[HSE06] MgLaPdSi2 [I-4m2]: calculated band gap = 0.0 eV
[HSE06] Co2FeAl [Fm-3m], under uniaxial strain of +1.5% in the [111] direction: calculated band gap = 0.0 eV